First-principles data

amorphous SiO₂ with 4.1 OH/nm², band of the symmetric C-H stretch of CH3 bonded to C (one mode per cell) at the reacting site after the step O-H* + Si(nPr)Cl3 → O-Si(nPr)Cl2* + HCl, 1.5 nm² surface cell by rev-vdW-DF2 (remark: such values missed their lab check in r2SCAN+rVV10; one small patch, and a learned potential made the glass; the product may have lower forms) => harmonic wavenumber 2941 cm-1
bixbyite In2O3 (Ia-3), Si on In's site next to interstitial H, charge +2, C1 symmetry, local vibrational mode: the 3rd highest of 7, a bend or wag of H across its bond to O by r²SCAN => harmonic wavenumber 938 cm-1, harmonic wavenumber (D in place of the defect's H) 687 cm-1, harmonic wavenumber (¹⁸O in place of ¹⁶O at an O 0.98 Å from the defect's H) 936 cm-1
monoclinic HfO₂ (P2₁/c, No. 14), N–In defect pair (N_O–In_Hf), charge +3, at a 3-fold site of O, C1 symmetry, local vibrational mode: the 2nd highest of 2, an asymmetric O-N-O stretch by PBEsol at r²SCAN's lattice (remark: its lab check passed, but had no case like this) => harmonic wavenumber 923 cm-1
gaseous Ni(NH2)⁻, triplet, anion of: amidonickel by ωB97X-D3(BJ) (remark: a ground state's spin is unsure) => harmonic wavenumber (mode 1 of 6 in ascending order) 182 cm-1, harmonic wavenumber (mode 2 of 6 in ascending order) 526 cm-1, harmonic wavenumber (mode 3 of 6 in ascending order) 544 cm-1, harmonic wavenumber (mode 4 of 6 in ascending order) 1532 cm-1, harmonic wavenumber (mode 5 of 6 in ascending order) 3513 cm-1, harmonic wavenumber (mode 6 of 6 in ascending order) 3604 cm-1
(0001) face of beta-Si₃N₄ carrying 6.0 NH₂ sites and 6.0 NH sites per nm², band of the antisymmetric C-H stretch of CH3 bonded to O (mixed with the symmetric C-H stretch of CH3 bonded to C; 2 modes per cell) at the reacting site after the step N-H* + Hf(MeCp)2Me(OMe) → N-Hf(MeCp)2(OMe)* + CH4, 1.5 nm² surface cell by rev-vdW-DF2 (remark: such values missed their lab check in r2SCAN+rVV10; the product may have lower forms) => harmonic wavenumber (intensity-weighted mean) 2939 cm-1
4H-SiC (P63mc), B on Si's site next to F on C's site, 4H polytype, charge 0, Cs symmetry, local vibrational mode: the highest of 2, mostly of atoms other than the defect's B and F, in a phonon gap by RPBE at r²SCAN's lattice (remark: its lab check passed, but had no case like this) => harmonic wavenumber 712 cm-1
zinc-blende GaAs, H–N defect pair (Hᵢ–N_As), charge +1, C3v symmetry, local vibrational mode: the 3rd highest of 4, 2-fold degenerate by PBEsol at r²SCAN's lattice => harmonic wavenumber (64-site cell, one k-point) 423 cm-1
zincite (ZnO), Si incorporated on the Zn sublattice (Si_Zn), charge +2, C3v symmetry, local vibrational mode: the 3rd highest of 3, mostly of atoms other than the defect's Si by r²SCAN (remark: its lab check passed, but had no case like this) => harmonic wavenumber 771 cm-1